| Formula | Symmetry | System | Method | Lowest optical phonon at the zone centre (negative if imaginary) [cm⁻¹] |
|---|---|---|---|---|
| Ge$_{2}$Si | I-4m2 | biaxially strained by +1% in the (001) plane | r2SCAN meta-GGA | 90.18 |